DFT results

Task: estimate the r²SCAN+rVV10 result for amorphous aluminum yttrium hafnium oxide (Y/(Al+Y+Hf) = 0.39, Hf/(Al+Y+Hf) = 0.13) (remark: a learned potential made the glass).
Answer: density 5.087 g/cm³, Young's modulus 139 GPa, mean coordination of the cations 5.60, mean bond length 2.087 Å and formation energy -3.56 eV/atom

Q: What does r²SCAN+rVV10 give for amorphous Si46B30P24 oxide (remark: a learned potential made the glass)?
A: The density is 2.246 g/cm³, the Young's modulus is 48.7 GPa, the mean coordination of the cations is 3.77, the mean bond length is 1.540 Å and the formation energy is -2.65 eV/atom.